{"compound": "gas-phase dissociative ionization e⁻ + MoCpMe2 → MoCpMe⁺ + CH3 + 2 e⁻", "method": "ωB97M-V//ωB97X-D3(BJ)", "remark": "not checked against measurements; a ground state's spin is unsure", "thermochemical threshold at 0 K [eV]": 8.52}
{"compound": "electron-impact fragmentation of RuO₃ gas into the cation RuO₂⁺ and the atomic anion O⁻", "method": "CCSD(T)//ωB97X-D3(BJ)", "remark": "not checked against measurements; some of this molecule's thresholds have a large triples correction", "thermochemical threshold at 0 K [eV]": 13.02}
{"compound": "gas-phase ion-pair formation e⁻ + GeMe(NMe2) → Ge(NMe2)⁺ + CH3⁻ + e⁻", "method": "CCSD(T)//ωB97X-D3(BJ)", "remark": "not checked against measurements", "thermochemical threshold at 0 K [eV]": 9.11}
{"compound": "BH(NCO)⁻ + H dissociation channel of electron attachment to an isolated BH₂(NCO) molecule", "method": "r2SCAN-D4//ωB97X-D3(BJ)", "remark": "not checked against measurements; a ground state's spin is unsure", "thermochemical threshold at 0 K [eV]": 3.69}
{"compound": "gas-phase dissociative electron attachment e⁻ + SiMe2(NCO) → SiMe(NCO) + CH3⁻", "method": "ωB97M-V//ωB97X-D3(BJ)", "remark": "not checked against measurements", "thermochemical threshold at 0 K [eV]": 2.25}
{"compound": "gas-phase dissociative electron attachment e⁻ + WO2(NMe2) → WO2 + NMe2⁻", "method": "CCSD(T)//ωB97X-D3(BJ)", "remark": "not checked against measurements", "thermochemical threshold at 0 K [eV]": 3.78}
{"compound": "gas-phase electron-impact dissociative ionization e + AlH(NH₃) → AlH⁺ + NH₃ + 2e", "method": "PBE0-D3(BJ)//ωB97X-D3(BJ)", "remark": "not checked against measurements", "thermochemical threshold at 0 K [eV]": 8.71}
{"compound": "electron-impact ion-pair formation from gas-phase SiH₂(AsH₃) producing SiH₂⁻ and AsH₃⁺", "method": "PBE0-D3(BJ)//ωB97X-D3(BJ)", "remark": "not checked against measurements", "thermochemical threshold at 0 K [eV]": 9.43}
{"compound": "gas-phase dissociative electron attachment e⁻ + BMe(AsH3) → B(AsH3)⁻ (as loosely held pieces) + CH3", "method": "B2GP-PLYP-D3(BJ)//ωB97X-D3(BJ)", "remark": "not checked against measurements; a ground state's spin is unsure", "thermochemical threshold at 0 K [eV]": 2.85}
{"compound": "the gas-phase dissociative ionization e⁻ + Si(NH2)(OMe)2 → Si(NH2)(OMe)⁺ + OCH3 + 2 e⁻", "method": "ωB97M-V//ωB97X-D3(BJ)", "remark": "not checked against measurements", "thermochemical threshold at 0 K [eV]": 10.97}
{"compound": "the gas-phase ion-pair formation e⁻ + Ge(CH2Ph)Cl3 → Ge(CH2Ph)Cl2⁺ + Cl⁻ + e⁻", "method": "PBE0-D3(BJ)//ωB97X-D3(BJ)", "remark": "not checked against measurements", "thermochemical threshold at 0 K [eV]": 7.68}
{"compound": "gas-phase dissociative ionization e⁻ + GaMe3(AsH3) → GaMe3 + AsH3⁺ + 2 e⁻", "method": "B2GP-PLYP-D3(BJ)//ωB97X-D3(BJ)", "remark": "not checked against measurements", "thermochemical threshold at 0 K [eV]": 9.95}
{"compound": "dissociative electron attachment to gas-phase ZrS₂ yielding S⁻ and ZrS", "method": "PBE0-D3(BJ)//ωB97X-D3(BJ)", "remark": "not checked against measurements; a ground state's spin is unsure", "thermochemical threshold at 0 K [eV]": 3.05}
{"compound": "gas-phase dissociative electron attachment e⁻ + Si(OMe)3(OPh) → Si(OMe)3⁻ + OPh", "method": "r2SCAN-D4//ωB97X-D3(BJ)", "remark": "not checked against measurements", "thermochemical threshold at 0 K [eV]": 3.03}
{"compound": "dissociative electron attachment to gas-phase CHF₂O yielding H⁻ and COF₂", "system": "parent molecule: difluoromethoxy radical", "method": "r2SCAN-D4//ωB97X-D3(BJ)", "remark": "not checked against measurements", "thermochemical threshold at 0 K [eV]": -0.39}
{"compound": "gas-phase dissociative electron attachment e⁻ + Ta(OMe)4 → Ta(OMe)3 + OCH3⁻", "method": "PBE0-D3(BJ)//ωB97X-D3(BJ)", "remark": "not checked against measurements", "thermochemical threshold at 0 K [eV]": 2.40}